r2SCAN+rVV10 run on Fm-3m Ir (100) covered by Pnma SrHfO3 (010) (remark: this method missed its lab check) finished: electronic permittivity of the film along the normal = 4.09
r2SCAN+rVV10 run on P-3m1 CaMg2Sb2 (0001) covered by R-3m BaSiF6 (11-20) finished: work of separation = 0.46 J/m², shortest distance across = 2.04 Å, interface dipole = -0.76 eV
r2SCAN+rVV10 run on P63/mmc V2AlC(0001) on Cmc21 Si2N2O(010) finished: shortest distance across = 2.11 Å, interface dipole = -0.01 eV
r2SCAN+rVV10 run on P4_32_12 ZnP2 (001) covered by P6/mmm TaB2 (10-12) (remark: this method failed a lab check: work of separation) finished: work of separation = 2.08 J/m²
r2SCAN+rVV10 run on Fd-3m YIr2(110) on C2/c Cu6Sn5(001) finished: work of separation = 3.18 J/m², shortest distance across = 2.50 Å, contact potential = 0.00 eV
r2SCAN with HSE06 band edges run on crystalline Au3Ir in contact with a-Al2O3, interfacial oxygen 2 nm⁻² (remark: a learned potential made the glass; doubtful) finished: hole barrier = 2.536 eV
r2SCAN with HSE06 band edges run on AlGaN2 (000-1) contacted by Ga (remark: this method failed its lab check) finished: electron barrier = 1.88 eV, hole barrier = 2.30 eV
r2SCAN+rVV10 run on Pcca BiGaO3 (001) covered by R-3c NaNO3 (10-11) finished: work of separation = 0.54 J/m², shortest distance across = 2.15 Å, interface dipole = -1.22 eV